Calculated properties

At the DFT-r2SCAN level, Ti$_{3}$AlB$_{3}$Sb(0001) surface in P$\bar{6}$m2 shows a surface energy of 0.04 J/m2. At the DFT-r2SCAN level, the (110) surface of Li3Ca2PN4 in C2/m shows a surface energy of 0.47 J/m2. At the DFT-r2SCAN level, scheelite-type dysprosium niobate(101) surface shows a surface energy of 1.26 J/m2. At the DFT-r2SCAN level, a (011)-oriented surface of TbIr2P in P2_1/c shows a surface energy of 1.61 J/m2.